Li4Cd5As5 (space group R3m)
functional: DFT (r2SCAN)
spin polarisation of the current, negative for the minority spin: 0.0 %
lowest plasma frequency of any direction: 1.82 eV
highest plasma frequency of any direction: 2.23 eV
resistivity times mean free path: 47.2 10⁻¹⁶ Ω m²
resistivity times mean free path, along the best axis: 40.7 10⁻¹⁶ Ω m²
resistivity times mean free path, along the worst axis: 69.0 10⁻¹⁶ Ω m²

TaNiSi (space group Pnma)
functional: DFT (r2SCAN)
bulk modulus: 238 GPa

CeCr2B6 (space group Immm)
functional: DFT (r2SCAN)
bulk modulus: 249 GPa

CdZnCl4 (space group I-4)
functional: r2SCAN+D4
volume: 26.9 Å³ per atom

Tl3SeI (space group I4mm)
functional: r2SCAN+rVV10
density: 8.48 g/cm³
cohesive energy: 2.70 eV/atom

Li2V8Au3H7 (space group I4mm)
functional: DFT-PBEsol
volume: 9.6 Å³ per atom

BaCaGe (space group P6_3/mmc)
functional: DFT-PBE
volume: 34.0 Å³ per atom

Ni3ZnInS2 (space group R-3m)
functional: DFT (r2SCAN)
volume: 15.1 Å³ per atom